At the GGA-PBEsol level, the (110) surface of LaPdIn4 [Cmcm] (13.2 Å film) shows a surface energy σ of 0.99 J m⁻².
At the r²SCAN level, Pd7AuIn4 [Cm] (far pair) shows a length of lattice vector a of 11.38 Å, a b-axis length of 8.460 Å, a lattice constant c of 10.03 Å and a minimum Au–Au separation of 4.068 Å.
At the HSE level, a (110) film of HfFeRhAl (about 9 Å thick, with In for the outermost Al) shows a calculated electronic band gap of 0.00 eV.
According to rVV10, a sheet of Bi2F12Zn [No. 2] (layer number N = 1) has an ionization energy of 10.57 eV.
At the HSE level, a neutral Ba vacancy (site 1 of 2) in 4H-BaCrO3 [P63/mmc] (40-atom cell) (remark: not the ground state; doubtful: the average over energy may be far from the value at the Fermi level itself, and can even change the other way) shows a density of states within about 0.4 eV of the Fermi energy of 0.085 states/eV per atom.
According to GGA-PBEsol, the (001) surface of Zr8Au [I4/mmm] (6.3 Å film) has a surface energy σ of 1.67 J m⁻².
At the HSE level, a (110) slab of Al2Ru3Ti [No. 123] (film 8.5 angstroms in thickness) shows a calculated electronic band gap of 0.00 eV.
At the AM05 level, Mg replacing Zn in Ca2SrZn2 [No. 127] (substituted fraction x = 1/12) shows a density of states within about 0.4 eV of the Fermi energy of 0.796 states/eV per atom.
At the AM05 level, Fe replacing Ta in fergusonite LuO4Ta [No. 15] (substituted fraction x = 1/4) (remark: doubtful: it includes the strain energy of another functional's geometry) shows a substitution energy of 7.42 eV.
At the HSEsol+SOC level, the (11-20) surface of InAl3N4 [R3m] (6.4 Å film) (remark: doubtful: it includes the strain energy of another functional's geometry) shows a surface energy σ of 1.95 J m⁻².
At the SCAN+rVV10 level, a neutral O-site vacancy (site 1 of 2) in ordered Ba0.5Sr0.5WO4 [No. 119] (36-atom supercell, referenced to the pure elements) (remark: doubtful: it includes the strain energy of another functional's geometry) shows an E_form of 5.53 eV.
At the GGA-PBEsol level, IrV5 [No. 65] shows a heat of formation of -0.32 eV atom⁻¹.
According to HSE, neutral antisite Al on the In sublattice (site 1 of 2) in ordered In0.75Al0.25As [No. 166] (32 atoms per supercell) has a density of states within about 0.4 eV of the Fermi energy of 0.399 states/eV per atom.
At the SOGGA level, a (001) slab of Al2NiPd6 [No. 69] (film 12.0 angstroms in thickness) (remark: doubtful: it includes the strain energy of another functional's geometry) shows a surface energy σ of 1.89 J m⁻².
According to HSEsol, CuPt6W [No. 123] has a density of states within about 0.4 eV of the Fermi energy of 0.451 states/eV per atom.
At the MS-B86bl level, Mg15BiTe16 [I-43m] shows a largest atomic spin magnetic moment of 0.267 μB.